Computed values

Formula, Case, Method, Remark, Result
Ga_As near the Al₂O₃/cation-terminated In₀.₅Ga₀.₅As(001) interface, "2.6 Å into the In0.5Ga0.5As from interface 1, the upper cation-terminated (001) face of In0.5Ga0.5As against Al2O3, at a site bonded to 2 Ga + 2 In", HSE06, one site in one model; includes a wider rearrangement of the stack; not converged with the cell's size; its depth differs with its charge; this method missed its lab check, "ε(+2/0) − E_VBM, In₀.₅Ga₀.₅As 0.26 eV; Ec − E(+2/0), In₀.₅Ga₀.₅As 0.26 eV; (+2/0) charge transition level above the VBM of amorphous Al₂O₃ 2.64 eV; E_CBM(a-Al₂O₃) − ε(+2/0) 2.80 eV"
Ga on As's site near the interface of pseudomorphic In0.5Ga0.5As on InP(001), "9.6 Å into the In0.5Ga0.5As from interface 2, at a site bonded to 2 Ga + 2 In", r²SCAN, one site in one model; one charge is only metastable; the same calculation in HSE06 missed its lab check, "ε(0/-1) − E_VBM, In₀.₅Ga₀.₅As 0.24 eV; ε(-1/-2) − E_VBM, In₀.₅Ga₀.₅As 0.57 eV"